First-principles data

With a mean-field microkinetic model on optB88-vdW//rev-vdW-DF2 (worse than guessing on published processes), we obtain for thermal ALD of NbSi2 on Si-terminated NbSi2(10-12) from NbH3Cp2, then Si2Cl6, then H2 (doses: 10 Pa for 2 s then 100 Pa for 10 s then 100 Pa for 10 s, with 5 s purges) (remark: this model missed its lab check; the model has no sink for the precursor's carbon, so any that stays limits growth; saturation is unsure, as dense layers rebuild the surface; no growth of NbSi2, with solid SiC favoured; that may be false, as this functional puts deposition too far uphill) a net Nb growth per cycle at 200 °C of 0.00 atoms/nm², a net Si growth per cycle at 200 °C of 0.00 atoms/nm², a net Nb growth per cycle at 300 °C of 0.00 atoms/nm² and a net Si growth per cycle at 300 °C of 0.00 atoms/nm².